{"formula": "SnGePb4", "sg": "P3m1", "xc": "DFT-r2SCAN", "elastic constant C33 [GPa]": 58.33, "elastic constant C44 [GPa]": 13.51, "Poisson's ratio (Hill average)": 0.315, "longitudinal speed of sound in a polycrystal [km/s]": 2.675, "transverse speed of sound in a polycrystal [km/s]": 1.389, "elastic Debye temperature [K]": 138.2}
{"formula": "Ag2Bi3", "sg": "P-3m1", "xc": "PBE+D3(BJ)", "elastic constant C33 [GPa]": 75.74, "elastic constant C44 [GPa]": 10.42}